We ran r2SCAN molecular dynamics on a recoiling W atom in tungsten disulphide (2H polytype, coordinated by 6 S, 150-atom supercell, T = 0 K, r2SCAN+rVV10 lattice parameters, recoil direction about 3° from [0001] and 48° from the direction to a bonded neighbor, impact parameter 0.2 Å with the S atom 4.7 Å ahead, single trajectory at a recoil energy of 15.7 eV) and found that its final N_vac(S) is 0.00, its final N_vac(W) is 1, its number of surviving interstitials, off-site atoms and antisites is 1, its number of same-species replacements is 0.00 and its distance between the initial and final positions of the primary knock-on atom (PKA) is 2.3 Å.